LAK on r2SCAN geometries gives a Zn atom (bonded to 4 O at 1.91 to 2.03 Å) in amorphous phase of InGaZnO4 (270 K/ps quench) (defect-free, quenched sample 7) (remark: such values missed their lab check; a learned potential made the glass) a ⁶⁷Zn quadrupolar coupling constant C_Q of 18.5 MHz.